Simulation summary

At the harmonic transition-state theory on rev-vdW-DF2 level, *CH3NH → *CH2NH + *H on theta-CuAl2(001) (Al-terminated) (remark: this method missed its lab check on barriers; the barrier may be too low, as DFT didn't follow the whole path) shows a log10 of the forward rate constant in s⁻¹ at 200 °C of -0.7, a log10 of the forward rate constant in s⁻¹ at 300 °C of 1.7, a log10 of the forward rate constant in s⁻¹ at 400 °C of 3.4 and a base-10 logarithm of the per-site reverse rate constant in s⁻¹ at 300 °C and unit coverages of 1.5. According to harmonic transition-state theory on RPBE//rev-vdW-DF2, the reaction Mo(C6H6)* → Mo* + C6H6* on Si-terminated hexagonal MoSi2(10-11) (remark: the saddle has no imaginary mode on a rigid slab; a much lower path may exist; DFT didn't follow the whole path) has a log10 of the forward rate constant in s⁻¹ at 200 °C of -17.0, a log10 of the forward rate constant in s⁻¹ at 300 °C of -11.8, a log10 of the forward rate constant in s⁻¹ at 400 °C of -8.2 and a base-10 logarithm of the per-site reverse rate constant in s⁻¹ at 300 °C and unit coverages of 0.7. According to harmonic transition-state theory on optB88-vdW//rev-vdW-DF2, the reaction cyclo[CH(CH(CH3)2)CH2CH2CH(CH3)CH2CH2]* → cyclo[C(CH(CH3)2)CH2CH2CH(CH3)CH2CH2]* + H* on Ru(10-15) (remark: the same calculation in rev-vdW-DF2 missed its lab check on barriers) has a log10 of the forward rate constant in s⁻¹ at 200 °C of 5.1, a log10 of the forward rate constant in s⁻¹ at 300 °C of 6.4, a log10 of the forward rate constant in s⁻¹ at 400 °C of 7.4, a base-10 logarithm of the per-site reverse rate constant in s⁻¹ at 300 °C and unit coverages of 4.4 and a log10 of the reactive sticking probability at 300 °C of 0.0. At the harmonic transition-state theory on r²SCAN+rVV10//rev-vdW-DF2 level, the reaction cyclo[CH2CH2CH2CH2CHCH]* → cyclo[CH2CH2CH2CHCHCH]* + H* on Si-terminated C49-TiSi2(021) (axes a < c < b) (remark: the same calculation in rev-vdW-DF2 missed its lab check on barriers) shows a log10 of the forward rate constant in s⁻¹ at 200 °C of 2.8, a log10 of the forward rate constant in s⁻¹ at 300 °C of 4.7, a log10 of the forward rate constant in s⁻¹ at 400 °C of 6.1 and a log10 of the reactive sticking probability at 300 °C of -1.6. According to harmonic transition-state theory on optB88-vdW//rev-vdW-DF2, CH3C(CH3)O* → CH3CCH3* + O* on the Al-terminated Al3Ti(110) surface (remark: the same calculation in rev-vdW-DF2 missed its lab check on barriers) has a log10 of the forward rate constant in s⁻¹ at 200 °C of 12.1, a log10 of the forward rate constant in s⁻¹ at 300 °C of 12.3, a log10 of the forward rate constant in s⁻¹ at 400 °C of 12.5, a base-10 logarithm of the per-site reverse rate constant in s⁻¹ at 300 °C and unit coverages of 0.8 and a log10 of the reactive sticking probability at 300 °C of 0.0. According to harmonic transition-state theory on optB88-vdW//rev-vdW-DF2, SiH3F* → SiH3* + F* on the Si-terminated Mo3Si(110) surface (remark: the same calculation in rev-vdW-DF2 missed its lab check on barriers) has a log10 of the forward rate constant in s⁻¹ at 200 °C of 7.0, a log10 of the forward rate constant in s⁻¹ at 300 °C of 8.0, a log10 of the forward rate constant in s⁻¹ at 400 °C of 8.7, a base-10 logarithm of the per-site reverse rate constant in s⁻¹ at 300 °C and unit coverages of 9.9 and a log10 of the reactive sticking probability at 300 °C of 0.0. At the harmonic transition-state theory on optB88-vdW//rev-vdW-DF2 level, the reaction Mo(HN(CH3)2)(N(CH3)2)2N* → Mo(N(CH3)2)2N* + HN(CH3)2* on Mo/N-terminated β-Mo2N(001) (remark: the same calculation in rev-vdW-DF2 missed its lab check on barriers; only an estimate, as no saddle converged) shows a log10 of the forward rate constant in s⁻¹ at 200 °C of 0.8, a log10 of the forward rate constant in s⁻¹ at 300 °C of 3.2, a log10 of the forward rate constant in s⁻¹ at 400 °C of 4.9 and a base-10 logarithm of the per-site reverse rate constant in s⁻¹ at 300 °C and unit coverages of -0.9. According to harmonic transition-state theory on r²SCAN+rVV10//rev-vdW-DF2, the reaction HCHO* → HCO* + H* on Ir(111) (remark: the same calculation in rev-vdW-DF2 missed its lab check on barriers; the saddle is mainly another motion than the bond's breaking) has a log10 of the forward rate constant in s⁻¹ at 200 °C of 11.3, a log10 of the forward rate constant in s⁻¹ at 300 °C of 11.6, a log10 of the forward rate constant in s⁻¹ at 400 °C of 11.8, a base-10 logarithm of the per-site reverse rate constant in s⁻¹ at 300 °C and unit coverages of 3.8 and a log10 of the reactive sticking probability at 300 °C of 0.0. According to harmonic transition-state theory on optB88-vdW//rev-vdW-DF2, the reaction Ni(tmeda)* → Ni* + tmeda* on Ni(111) (tmeda: tetramethylethylenediamine) (remark: the same calculation in rev-vdW-DF2 missed its lab check on barriers; DFT didn't follow the whole path) has a log10 of the forward rate constant in s⁻¹ at 200 °C of -3.2, a log10 of the forward rate constant in s⁻¹ at 300 °C of -0.4, a log10 of the forward rate constant in s⁻¹ at 400 °C of 1.6 and a base-10 logarithm of the per-site reverse rate constant in s⁻¹ at 300 °C and unit coverages of 8.7. At the harmonic transition-state theory on optB88-vdW//rev-vdW-DF2 level, the dissociation of adsorbed CH2CHCH2 into adsorbed CH2CCH2 and H on Mo(111) (remark: the same calculation in rev-vdW-DF2 missed its lab check on barriers) shows a log10 of the forward rate constant in s⁻¹ at 200 °C of 5.6, a log10 of the forward rate constant in s⁻¹ at 300 °C of 6.8, a log10 of the forward rate constant in s⁻¹ at 400 °C of 7.7 and a base-10 logarithm of the per-site reverse rate constant in s⁻¹ at 300 °C and unit coverages of 5.1. According to harmonic transition-state theory on r²SCAN+rVV10//rev-vdW-DF2, CH2C(O)CHCC* → CCCHCO* + CH2* on Si-terminated CoSi2(111) (remark: the same calculation in rev-vdW-DF2 missed its lab check on barriers) has a log10 of the forward rate constant in s⁻¹ at 200 °C of -0.3, a log10 of the forward rate constant in s⁻¹ at 300 °C of 2.1, a log10 of the forward rate constant in s⁻¹ at 400 °C of 3.8 and a base-10 logarithm of the per-site reverse rate constant in s⁻¹ at 300 °C and unit coverages of 7.7. At the harmonic transition-state theory on r²SCAN+rVV10//rev-vdW-DF2 level, the reaction cyclo[CH2CH2CH2CH2CH2CH]* → cyclo[CH2CH2CH2CH2CHCH]* + H* on Al-terminated γ-TiAl(110) (remark: the same calculation in rev-vdW-DF2 missed its lab check on barriers; the slab's lower magnetic state isn't used) shows a log10 of the forward rate constant in s⁻¹ at 200 °C of 3.2, a log10 of the forward rate constant in s⁻¹ at 300 °C of 5.0, a log10 of the forward rate constant in s⁻¹ at 400 °C of 6.3 and a base-10 logarithm of the per-site reverse rate constant in s⁻¹ at 300 °C and unit coverages of 1.7. According to harmonic transition-state theory on RPBE//rev-vdW-DF2, SiBr2Cl2* → SiBrCl2* + Br* on the Si-terminated NbSi2(10-12) surface (remark: the reactant is unbound in this method, so this means little) has a log10 of the forward rate constant in s⁻¹ at 200 °C of 6.4, a log10 of the forward rate constant in s⁻¹ at 300 °C of 7.5 and a log10 of the forward rate constant in s⁻¹ at 400 °C of 8.3. According to harmonic transition-state theory on rev-vdW-DF2, the reaction Al(N(CH3)2)2(MeCp)* → Al(N(CH3)2)2* + (MeCp)* on Al/Sc-terminated Al3Sc(111) (remark: this method missed its lab check on barriers) has a log10 of the forward rate constant in s⁻¹ at 200 °C of 10.6, a log10 of the forward rate constant in s⁻¹ at 300 °C of 11.2, a log10 of the forward rate constant in s⁻¹ at 400 °C of 11.6, a base-10 logarithm of the per-site reverse rate constant in s⁻¹ at 300 °C and unit coverages of 2.4 and a log10 of the reactive sticking probability at 300 °C of 0.0. According to harmonic transition-state theory on optB88-vdW//rev-vdW-DF2, the reaction CH3CH2CHC* → CH3CHCHC* + H* on Rh(111) (remark: the same calculation in rev-vdW-DF2 missed its lab check on barriers) has a log10 of the forward rate constant in s⁻¹ at 200 °C of 5.2, a log10 of the forward rate constant in s⁻¹ at 300 °C of 6.5, a log10 of the forward rate constant in s⁻¹ at 400 °C of 7.4 and a base-10 logarithm of the per-site reverse rate constant in s⁻¹ at 300 °C and unit coverages of 6.7. According to harmonic transition-state theory on RPBE//rev-vdW-DF2, the reaction Ta(N(CH3)2)N* → Ta(N(CH3)2)* + N* on N-terminated ε-TaN(10-11) (remark: the saddle has no imaginary mode on a rigid slab) has a log10 of the forward rate constant in s⁻¹ at 200 °C of -5.5, a log10 of the forward rate constant in s⁻¹ at 300 °C of -2.3, a log10 of the forward rate constant in s⁻¹ at 400 °C of -0.1 and a base-10 logarithm of the per-site reverse rate constant in s⁻¹ at 300 °C and unit coverages of 4.7. According to harmonic transition-state theory on optB88-vdW//rev-vdW-DF2, the surface reaction N2* → 2 N* over the Si-terminated (10-12) plane of TaSi2 (remark: the same calculation in rev-vdW-DF2 missed its lab check on barriers) has a log10 of the forward rate constant in s⁻¹ at 200 °C of 2.4, a log10 of the forward rate constant in s⁻¹ at 300 °C of 4.0, a log10 of the forward rate constant in s⁻¹ at 400 °C of 5.1 and a log10 of the reactive sticking probability at 300 °C of -8.5. According to harmonic transition-state theory on RPBE//rev-vdW-DF2, O loss from cyclo[CH(O)CHCHCHCHCHCHCH]* to the surface, giving cyclo[CHCHCHCHCHCHCHCH]* + O*, on Cu(111) has a log10 of the forward rate constant in s⁻¹ at 200 °C of 12.1, a log10 of the forward rate constant in s⁻¹ at 300 °C of 12.4, a log10 of the forward rate constant in s⁻¹ at 400 °C of 12.5 and a base-10 logarithm of the per-site reverse rate constant in s⁻¹ at 300 °C and unit coverages of 6.6. According to harmonic transition-state theory on optB88-vdW//rev-vdW-DF2, the dissociation of adsorbed SiH3Cl into adsorbed SiH2Cl and H on W(110) (remark: the same calculation in rev-vdW-DF2 missed its lab check on barriers; it probably has a faster way to split) has a log10 of the forward rate constant in s⁻¹ at 200 °C of 12.9, a log10 of the forward rate constant in s⁻¹ at 300 °C of 12.9, a log10 of the forward rate constant in s⁻¹ at 400 °C of 12.9, a base-10 logarithm of the per-site reverse rate constant in s⁻¹ at 300 °C and unit coverages of 9.5 and a log10 of the reactive sticking probability at 300 °C of 0.0. According to harmonic transition-state theory on r²SCAN+rVV10//rev-vdW-DF2, the surface reaction Pt(CH3)(ads) + H(ads) → Pt(ads) + CH4(ads) on Pt(111) (remark: the same calculation in rev-vdW-DF2 missed its lab check on barriers; the saddle is only one stage's, and another may be higher; DFT didn't follow the whole path) has a log10 of the forward rate coefficient in s⁻¹ per surface site at 200 °C, for unit coverages of the reactants of 6.2, a log10 of the forward rate coefficient in s⁻¹ per surface site at 300 °C, for unit coverages of the reactants of 7.5, a log10 of the forward rate coefficient in s⁻¹ per surface site at 400 °C, for unit coverages of the reactants of 8.4 and a base-10 logarithm of the per-site reverse rate constant in s⁻¹ at 300 °C and unit coverages of 11.2. At the harmonic transition-state theory on RPBE//rev-vdW-DF2 level, BHOC(CH3)(CHC(CH3)(O))* → BOC(CH3)(CHC(CH3)(O))* + H* on Co(0001) shows a log10 of the forward rate constant in s⁻¹ at 200 °C of 10.5, a log10 of the forward rate constant in s⁻¹ at 300 °C of 11.1, a log10 of the forward rate constant in s⁻¹ at 400 °C of 11.5 and a base-10 logarithm of the per-site reverse rate constant in s⁻¹ at 300 °C and unit coverages of 10.9. According to harmonic transition-state theory on r²SCAN+rVV10//rev-vdW-DF2, Si2Cl6(a) → SiCl2SiCl3(a) + Cl(a) on NiSi(111)-Ni/Si (remark: the same calculation in rev-vdW-DF2 missed its lab check on barriers) has a log10 of the forward rate constant in s⁻¹ at 200 °C of 6.8, a log10 of the forward rate constant in s⁻¹ at 300 °C of 7.8, a log10 of the forward rate constant in s⁻¹ at 400 °C of 8.4, a base-10 logarithm of the per-site reverse rate constant in s⁻¹ at 300 °C and unit coverages of -7.6 and a log10 of the reactive sticking probability at 300 °C of -4.6. According to harmonic transition-state theory on RPBE//rev-vdW-DF2, the reaction CH2N* → CH2* + N* on Al-terminated Al3Ta(110) has a log10 of the forward rate constant in s⁻¹ at 200 °C of 0.9, a log10 of the forward rate constant in s⁻¹ at 300 °C of 3.0, a log10 of the forward rate constant in s⁻¹ at 400 °C of 4.6 and a base-10 logarithm of the per-site reverse rate constant in s⁻¹ at 300 °C and unit coverages of 0.4. According to harmonic transition-state theory on RPBE//rev-vdW-DF2, the reaction SiI* → I* + Si* on Si-terminated IrSi(011) (axes b < a < c) (remark: an adsorbate has partly split) has a log10 of the forward rate constant in s⁻¹ at 200 °C of 12.1, a log10 of the forward rate constant in s⁻¹ at 300 °C of 12.2 and a log10 of the forward rate constant in s⁻¹ at 400 °C of 12.2.